| Formula | Symmetry | Case | Functional | Result |
|---|---|---|---|---|
| CrF2 | P21/c, no. 14 | (010) surface, film thickness 4.6 Å | DFT (PBEsol) | mean nearest-neighbour (NN) spacing 1.965 Å; slab thickness d between the centres of the outermost atoms 3.880 Å; shortest interatomic contact 1.947 Å |
| MgSiO3 | C2/m | (100) surface, 10.3 Å film | DFT (PBEsol) | mean nearest-neighbour (NN) spacing 1.773 Å; slab thickness d between the centres of the outermost atoms 9.224 Å; shortest interatomic contact 1.623 Å |
| HfVGe | - | (001)-oriented slab, roughly 7 angstroms thick, using the ordered phase's crystallographic axes, outermost germanium atoms replaced by lead | DFT (PBE) | mean nearest-neighbour (NN) spacing 2.826 Å; vertical height h between the lowest and highest atoms 7.249 Å; substituent–host nearest-neighbor distance in the film 3.046 Å |
| orthorhombic LaInO3 | Pnma, no. 62 | (100) surface, film thickness 11.9 Å | DFT (PBEsol) | mean nearest-neighbour (NN) spacing 2.173 Å; slab thickness d between the centres of the outermost atoms 10.62 Å; shortest interatomic contact 2.076 Å |
| SnP | P-3m1, no. 164 | (11-20) surface, film thickness 8.3 Å | DFT (PBE) | mean nearest-neighbour (NN) spacing 2.409 Å; slab thickness d between the centres of the outermost atoms 6.583 Å; shortest interatomic contact 2.199 Å |
| rutile-type SiO2 | - | (110) surface, film thickness 11.8 Å | DFT (PBEsol) | mean nearest-neighbour (NN) spacing 1.732 Å; slab thickness d between the centres of the outermost atoms 11.35 Å; shortest interatomic contact 1.674 Å |
| GaAl4P5 | I-4, no. 82 | (100) surface, film thickness 8.6 Å | DFT (PBEsol) | mean nearest-neighbour (NN) spacing 2.316 Å; slab thickness d between the centres of the outermost atoms 7.883 Å; shortest interatomic contact 2.293 Å |
| matlockite-type SrFBr | P4/nmm | (100) surface, 4.2 Å film | DFT (r2SCAN) | mean nearest-neighbour (NN) spacing 2.648 Å; slab thickness d between the centres of the outermost atoms 3.415 Å; shortest interatomic contact 2.429 Å |
| AlBNP | P3m1 | (11-20) surface, 7.9 Å film | DFT (PBE) | mean nearest-neighbour (NN) spacing 1.714 Å; slab thickness d between the centres of the outermost atoms 6.846 Å; shortest interatomic contact 1.414 Å |
| PbSiGe2 | P3m1, no. 156 | (11-20) surface, film thickness 6.2 Å | DFT (PBEsol) | mean nearest-neighbour (NN) spacing 2.506 Å; slab thickness d between the centres of the outermost atoms 4.901 Å; shortest interatomic contact 2.380 Å |
| CuNiTe2 | - | (10-10)-oriented slab, ≈7 Å thick, Te → Se substitution at the outermost Te sites | DFT (PBE) | mean nearest-neighbour (NN) spacing 2.549 Å; vertical height h between the lowest and highest atoms 5.296 Å; substituent–host nearest-neighbor distance in the film 2.591 Å |
| CoNi2Al3 | P-3m1, no. 164 | (10-10) surface, film thickness 7.0 Å | DFT (PBEsol) | mean nearest-neighbour (NN) spacing 2.372 Å; slab thickness d between the centres of the outermost atoms 5.723 Å; shortest interatomic contact 2.309 Å |
| Ga4AlP5 | - | (100)-oriented slab, thickness ≈ 9 Å, indexed as {310} in the underlying cubic cell, B substituted for the outermost Ga | DFT (PBE) | mean nearest-neighbour (NN) spacing 2.189 Å; vertical height h between the lowest and highest atoms 8.320 Å; substituent–host nearest-neighbor distance in the film 1.785 Å |
| Fe5Ni2 | C2/m | (100) surface, 4.1 Å film | DFT (PBEsol) | mean nearest-neighbour (NN) spacing 2.364 Å; slab thickness d between the centres of the outermost atoms 3.033 Å; shortest interatomic contact 2.303 Å |
| W3Mo2 | Fmmm, no. 69 | (010) surface, film thickness 4.4 Å | DFT (PBEsol) | mean nearest-neighbour (NN) spacing 2.564 Å; slab thickness d between the centres of the outermost atoms 2.137 Å; shortest interatomic contact 2.496 Å |
| Si3C2Ge | Imm2, no. 44 | (100) surface, film thickness 8.1 Å | DFT (PBE) | mean nearest-neighbour (NN) spacing 1.965 Å; slab thickness d between the centres of the outermost atoms 8.023 Å; shortest interatomic contact 1.812 Å |
| ZrTa2C3 | P-3m1, no. 164 | (10-10) surface, film thickness 11.0 Å | DFT (PBEsol) | mean nearest-neighbour (NN) spacing 2.114 Å; slab thickness d between the centres of the outermost atoms 9.780 Å; shortest interatomic contact 1.995 Å |
| HfZrTiN3 | Imm2, no. 44 | (010) surface, film thickness 9.0 Å | DFT (PBE) | mean nearest-neighbour (NN) spacing 2.144 Å; slab thickness d between the centres of the outermost atoms 6.852 Å; shortest interatomic contact 2.054 Å |
| SrAu2 | P6/mmm, no. 191 | (11-20) surface, film thickness 4.8 Å | DFT (PBE) | mean nearest-neighbour (NN) spacing 3.012 Å; slab thickness d between the centres of the outermost atoms 2.820 Å; shortest interatomic contact 2.923 Å |
| TaWMo2 | Cmm2, no. 35 | (010) surface, film thickness 11.4 Å | DFT (PBE) | mean nearest-neighbour (NN) spacing 2.718 Å; slab thickness d between the centres of the outermost atoms 9.215 Å; shortest interatomic contact 2.677 Å |
| pilsenite (Bi4Te3) | R-3m | (11-20) surface, 6.7 Å film | DFT (PBEsol) | mean nearest-neighbour (NN) spacing 3.017 Å; slab thickness d between the centres of the outermost atoms 4.497 Å; shortest interatomic contact 2.977 Å |
| WMo2AlN4 | Cm, no. 8 | (010) surface, film thickness 7.7 Å | DFT (PBE) | mean nearest-neighbour (NN) spacing 1.924 Å; slab thickness d between the centres of the outermost atoms 6.425 Å; shortest interatomic contact 1.804 Å |
| gamma-TiCu | P4/nmm, no. 129 | (001) surface, film thickness 11.7 Å | DFT (PBEsol) | mean nearest-neighbour (NN) spacing 2.555 Å; slab thickness d between the centres of the outermost atoms 9.844 Å; shortest interatomic contact 2.518 Å |
| W2Se3S | Cm | sheet, 1 layer | PBE+D3(BJ) | mean nearest-neighbour (NN) spacing 2.473 Å; vertical height h between the lowest and highest atoms 3.422 Å; a-axis lattice constant 3.251 Å; cell parameter along the b axis 5.627 Å |
| AlAs | - | (10-10) film, about 14 Å thick, with N for the outermost As | DFT (LDA) | mean nearest-neighbour (NN) spacing 2.236 Å; vertical height h between the lowest and highest atoms 9.891 Å; substituent–host nearest-neighbor distance in the film 1.803 Å |
| B2 VFe | - | (110) surface, film thickness 12.0 Å | DFT (PBEsol) | mean nearest-neighbour (NN) spacing 2.401 Å; slab thickness d between the centres of the outermost atoms 10.15 Å; shortest interatomic contact 2.284 Å |
| Hf2ZrSe6 | P-31m, no. 162 | atomically thin sheet, 1 monolayer | PBE+D3(BJ) | mean nearest-neighbour (NN) spacing 2.677 Å; vertical height h between the lowest and highest atoms 3.178 Å; a-axis lattice constant 6.474 Å |
| BeGeAs2 | R3m, no. 160 | (11-20) surface, film thickness 7.6 Å | DFT (LDA) | mean nearest-neighbour (NN) spacing 2.246 Å; slab thickness d between the centres of the outermost atoms 6.165 Å; shortest interatomic contact 2.153 Å |
| CdHgS2 | R3m, no. 160 | (11-20) surface, film thickness 8.3 Å | DFT (PBEsol) | mean nearest-neighbour (NN) spacing 2.472 Å; slab thickness d between the centres of the outermost atoms 6.675 Å; shortest interatomic contact 2.461 Å |
| ZnSnSb2 | - | (110)-oriented slab, ≈9 Å thick, Sb → As substitution at the outermost Sb sites | DFT (PBEsol) | mean nearest-neighbour (NN) spacing 2.562 Å; vertical height h between the lowest and highest atoms 6.738 Å; substituent–host nearest-neighbor distance in the film 2.455 Å |
| arsenopyrite-type RuSbTe | P21/c | (001) surface, 12.1 Å film | DFT (PBEsol) | mean nearest-neighbour (NN) spacing 2.554 Å; slab thickness d between the centres of the outermost atoms 10.09 Å; shortest interatomic contact 2.490 Å |
| Pb5S3SeTe | R3m, no. 160 | (11-20) surface, film thickness 8.6 Å | DFT (PBEsol) | mean nearest-neighbour (NN) spacing 2.784 Å; slab thickness d between the centres of the outermost atoms 7.021 Å; shortest interatomic contact 2.722 Å |